Calculated properties

| compound | system | theory | remark | energy of the transition state relative to the gas-phase reactant [eV] |
|---|---|---|---|---|
| CH3OH(a) → CH3O(a) + H(a) on Ir(211) precovered with 1.6 hexafluoroacetylacetonato ligands/nm² | 1.82 nm² cell, hfac: hexafluoroacetylacetonate | rev-vdW-DF2 | this method missed its lab check on clean surfaces' barriers; any barrier to entering the layer is left out | -0.68 |
| elementary step chd* → cyclo[CH2CHCHCHCHCH]* + H* on Ru(0001) with coadsorbed CH2CHCHCH2 at 2.0 per nm² | 1.02 nm² cell, chd: 1,3-cyclohexadiene | r2SCAN+rVV10//rev-vdW-DF2 | the same calculation in rev-vdW-DF2 missed its lab check on clean surfaces' barriers; the barrier may be too high, as the path starts above the reactants' lowest state; any barrier to entering the layer is left out | -1.91 |
| the reaction Rh(CH2CHCHCH2)(Cp)* → Rh(Cp)* + CH2CHCHCH2* on Rh(111) precovered with 5.7 NH per nm² | 1.57 nm² cell | rev-vdW-DF2 | this method missed its lab check on clean surfaces' barriers; the barrier may be too high, as the path starts above the reactants' lowest state; the saddle has no imaginary mode on a rigid slab; DFT didn't follow the whole path | -0.10 |
| HCHO* dissociation to HCO* and H* on the PhEt-covered Mo(110) surface (1.7 PhEt/nm²) | 1.75 nm² cell, PhEt: ethylbenzene | RPBE//rev-vdW-DF2 | the search may have missed a lower arrangement of the layer; any barrier to entering the layer is left out | -0.94 |